Calculations on Cd2Sn3O8 (#12) (fixed Zn2Sn3O8 cell) with PBEsol yield a calculated E_g of 1.4 eV.

With PBE0@PBE, we obtain for t-ZrO2 ((001) biaxial strain, ε_∥ = +3%, ε_⊥ = 0) a calculated E_g of 6.3 eV. Measurements on unstrained ZrO2 (tetragonal, P42/nmc) find a band gap of 5.8 eV.

Calculations on an atomically thin sheet of MgCuCl4 with AM05 yield a calculated E_g of 0.0 eV.

With HSE06@PBE, we obtain for GeY2Sb2Te7 (P3m1) a calculated E_g of 0.8 eV.